Compound & Symmetry & expt. & Functional & Remark & Result \\
\hline
trigonal Mn$_{3}$ZnCN & P-3m1, No. 164 & - & r2SCAN with spin–orbit coupling & - & MAE/V 0.27 MJ/m³; magneto-crystalline anisotropy energy E$_{MCA}$ 0.037 meV per magnetic atom \\
monoclinic K3Pm2TmSe6 & C2/m & - & r2SCAN+rVV10 & - & electron effective mass m* 0.53 mₑ \\
Mg7Ag & Fm-3m & - & DFT-r2SCAN & metallic, and in good metals electrons carry most of the heat & B/G ratio 4.46; v$_{l}$ 4.57 km s⁻¹; shear wave velocity 1.90 km s⁻¹; Debye sound velocity v$_{D}$ 2.15 km s⁻¹; Debye temperature T$_{D}$ 231 K; minimum lattice thermal conductivity 0.61 W m-1 K-1 \\
monoclinic K$_{2}$MoO$_{4}$ & C2/m, No. 12 & density = 3.105 g/cm³ (monoclinic, X-ray powder diffraction) & DFT-r2SCAN & - & energy above the hull (EAH) 0.0 meV/atom; atomization energy per atom 4.95 eV/atom; density 3.12 g/cm³ \\
rhombohedral Mg$_{2}$InIrO$_{6}$ & R3, No. 146 & - & DFT-r2SCAN & - & site-averaged Ir spin moment (incl. induced contributions) 1.91 μ_B \\
tetragonal VRh$_{2}$Pd & P4/mmm, No. 123 & - & DFT-r2SCAN & - & net magnetization 0.0 Bohr magnetons per atom \\
monoclinic In$_{2}$SBr & C2/m, No. 12 & - & r2SCAN+rVV10 & - & electron effective mass m* 0.39 mₑ \\
monoclinic HfIr$_{2}$ & C2/m, No. 12 & - & DFT-r2SCAN & - & avg. Bader vol. (Hf) 11.5 Å^3; avg. Bader vol. (Ir) 18.3 Å^3 \\
monoclinic C$_{9}$H$_{7}$BrN$_{2}$O$_{4}$ & P2$_{1}$, No. 4 & - & DFT-HSE06 & - & calculated energy gap 3.1 eV \\
tetragonal ordered Hg$_{0.5}$Zn$_{0.5}$Br$_{2}$ & I4$_{1}$/a, No. 88 & - & DFT-HSE06 & - & calculated energy gap 3.0 eV \\
monoclinic MgSi & P2$_{1}$/m, No. 11 & - & DFT-r2SCAN & - & number of electrons in occupied 3p states per Si atom 3.6; barycentre of the filled part of the Si 3p band referenced to the Fermi energy -3.47 eV \\
CsVOF4 & Pnma & - & DFT-r2SCAN & - & number of electrons in occupied 5p states per Cs atom 6.0; occupied Cs 5p band center relative to the valence band maximum -4.07 eV; number of electrons in occupied 3d states per V atom 2.7; occupied V 3d band center relative to the valence band maximum -2.66 eV; number of electrons in occupied 2p states per O atom 4.5; occupied O 2p band center relative to the valence band maximum -0.99 eV \\